Computed values

Q: What does DFT (r2SCAN) give for Ga at the Si position in Ge1 Si1 Ti2 (space group C2/m, #12) (1 out of 7)?
A: The density of states within about 0.4 eV of the Fermi level is 0.567 states/eV per atom.

Q: What does AM05 give for a neutral native Ca interstitial in Ca1 Hf2 Mg1 P4 (space group P4/mmm, #123) (32 atoms per supercell)?
A: The density of states within about 0.4 eV of the Fermi level is 0.208 states/eV per atom.

Q: What does r2SCAN+SOC give for HfNbO4 (space group Pmmn) (remark: doubtful)?
A: The density of states within about 0.4 eV of the Fermi level is 0.509 states/eV per atom.

Task: estimate the DFT (r2SCAN) result for C1 Ge4 Si1 (space group Cm, #8).
Answer: density of states within about 0.4 eV of the Fermi level 0.213 states/eV per atom

Q: What does rev-vdW-DF2 give for Zr2AlC MAX phase (space group P63/mmc)?
A: The density of states within about 0.4 eV of the Fermi level is 0.423 states/eV per atom.

Task: estimate the DFT-PBE result for Ga at the In position in C1 In2 N1 Sc6 (space group Fm-3m, #225) (1 out of 8).
Answer: density of states within about 0.4 eV of the Fermi level 0.346 states/eV per atom

Task: estimate the DFT-PBE result for Ag5 Au2 In2 Pd1 (space group Pm, #6).
Answer: density of states within about 0.4 eV of the Fermi level 0.300 states/eV per atom

Task: estimate the DFT-PBE result for I at the Se position (next to 1 Cu and 3 In) in Cu1 In1 Se2 (space group R3m, #160) (12.5% I doping).
Answer: density of states within about 0.4 eV of the Fermi level 0.274 states/eV per atom